Formula & Space group & Case & Method & Remark & Result & measured \\
\hline
AuSbS2 & P-1 & (001) surface, 11.9 Å film & PET-MAD-S 1.6 (machine-learned potential) & - & surface formation energy 0.20 J/m^2 & - \\
monoclinic ordered AlP$_{0.625}$As$_{0.375}$ & Cm, monoclinic & - & PBEsol & - & B$_0$ 81 GPa & - \\
monoclinic Hg$_3$Mg$_2$SSe$_4$ & Cm, monoclinic & - & TASK & - & energy at which optical absorption first reaches 10 per micrometre 2.340 eV; R at 589 nm 20.72 %; index of refraction at 589 nm 2.616; optical constant k at λ = 589 nm 0.350; index of refraction at 193 nm 2.162; optical constant k at λ = 193 nm 0.393 & - \\
orthorhombic Mn$_2$TaB$_4$ & Immm, orthorhombic & (010) surface, slab thickness = 4.7 Å & vdW-DF2 & - & N(E) within ~0.2 eV of E$_F$ 0.555 states/eV per atom; spin polarization near the Fermi level -7.28 %; largest local magnetic moment (spin contribution) 2.287 Bohr magnetons & - \\
tetragonal SnCa$_4$Te$_5$ & I4/mmm, tetragonal & - & HSE06 & doubtful: differences from other cells or methods may come from unequal k-meshes, smearings or other settings & theoretical largest E$_g$ near the Fermi energy 0.997 eV; theoretical energy gap between occupied and unoccupied states 0.997 eV & - \\
rhombohedral Al$_3$Cu$_2$Ni$_2$ & R3m, rhombohedral & - & PBEsol & - & formation enthalpy -0.11 eV/atom & - \\
tetragonal Al$_3$CoSc$_4$ & P4/mmm, tetragonal & Ru-for-Co substitution, sublattice concentration 1/4 & r2SCAN & - & N(E) within ~0.4 eV of E$_F$ 0.412 states/eV per atom; spin polarization near the Fermi level 16.54 %; net spin magnetic moment per cell 2.183 Bohr magnetons; largest local magnetic moment (spin contribution) 1.460 Bohr magnetons & - \\
tetragonal BiPd$_{12}$Y$_3$ & P4/mmm, tetragonal & neutral native Y interstitial, 32-atom supercell & mBEEF & - & N(E) within ~0.4 eV of E$_F$ 0.318 states/eV per atom & - \\
tetragonal Zn$_3$Mg$_2$S$_4$Se & I$\bar{4}$m2, tetragonal & - & HSE12 & - & theoretical lowest direct band-gap energy E$_{dir}$ 3.837 eV & - \\
tetragonal Cu$_8$Ni$_4$Sr & I4/mmm, tetragonal & Co-for-Cu substitution (9-fold site), 3.12% Co doping & r2SCAN & - & unit-cell parameter a 8.427 Å; lattice parameter c 4.723 Å; avg. dopant–NN distance (9 neighbors) 2.532 Å; change in average atomic volume 0.003 % & - \\
monoclinic ordered Sn$_{0.4375}$Si$_{0.0625}$Ge$_{0.5}$ & Cm, monoclinic & neutral Ge vacancy defect (site 8 of 8), 48-atom supercell & r2SCAN & doubtful: a label or description may not fit the structure that was computed & average outward relaxation of the first-neighbor shell around the defect -0.512 Å & - \\
Ti9In3O2 & P-3m1 & Zr substituting for Ti (13-fold site), 1 in 18 & mBEEF & - & N(E) within ~0.4 eV of E$_F$ 0.949 states/eV per atom & - \\
UB2O6 & C2 & - & r2SCAN+D3(BJ) & - & average spacing between adjacent layers 4.354 Å & - \\
tetragonal In$_2$Ni$_2$Rh$_4$BC & I4/mmm, tetragonal & - & WC & - & N(E) within ~0.4 eV of E$_F$ 0.442 states/eV per atom & - \\
rhombohedral Cu$_4$Ni$_3$ & R3m, rhombohedral & Ag-for-Cu substitution (site 1 of 4), 6.25% Ag doping & PBEsol & - & N(E) within ~0.4 eV of E$_F$ 0.942 states/eV per atom; spin polarization near the Fermi level -24.28 %; net spin magnetic moment per cell 2.878 Bohr magnetons; largest local magnetic moment (spin contribution) 0.439 Bohr magnetons & - \\
rhombohedral GeCr$_2$VS$_6$ & R3, rhombohedral & - & HSE06 & - & largest local magnetic moment (spin contribution) 2.949 Bohr magnetons & - \\
ZrS2 & R-3m & sheet, 2 layers & r2SCAN+D3(BJ) & - & cleavage energy E$_{cl}$ 0.35 J/m^2 & - \\
rhombohedral Al$_{10}$Ba$_7$ & R$\bar{3}$m, rhombohedral & - & r2SCAN & - & N(E) within ~0.4 eV of E$_F$ 0.429 states/eV per atom & - \\
Po & R-3m & (10-11) surface, 13.1 Å film & HSE12 & - & vacuum work function 4.66 eV & - \\
LaBr$_3$ & - & (0001)-oriented slab, ca. 11 Å thick, outermost bromine exchanged for chlorine & PBEsol & - & mean nearest-neighbour distance 2.917 Å; height difference Δz between the highest and lowest atoms 9.058 Å; substituent–host nearest-neighbor distance in the film 2.778 Å & - \\
cubic CaF$_2$ & - & Te-for-Ca substitution, sublattice concentration 1/8 & r2SCAN & - & theoretical largest E$_g$ near the Fermi energy 2.926 eV; theoretical energy gap between occupied and unoccupied states 1.778 eV & undoped CaF2 (Fm-3m): band gap 11.92 eV \\
zinc-blende CdTe & F-43m & Sn substituting for Te, 1 in 16 & r2SCAN & - & unit-cell parameter a 6.562 Å; avg. dopant–NN distance (4 neighbors) 2.824 Å; change in average atomic volume 0.225 % & - \\
GaAl4P4As & Imm2 & (010) surface, 9.7 Å film & TPSS & - & ionisation energy 5.34 eV & - \\
monoclinic PbAgNaSe$_2$ & P2/c, monoclinic & - & HSE06 & - & density 5.872 g cm⁻³; mean nearest-neighbour distance 2.659 Å; unit-cell parameter a 7.277 Å; b lattice parameter 5.001 Å; lattice parameter c 7.848 Å; lattice angle β of the conventional cell 100.8 ° & - \\